Calculated properties

CuAuAs (space group P4/nmm) / PET-OMat-S (machine-learned potential) / cell volume per atom: 17.2 A^3/atom